Simulation summary

Task: estimate the r²SCAN with the gap of HSE06, with independent particles result for orthorhombic Ti3Sn7O20 (space group Cmmm) (gap: HSE06, wavelength: 234, period: 94, width: 28, height: 142).
Answer: film's refractive index n at 234 nm 3.05 and film's extinction coefficient k at 234 nm 0.57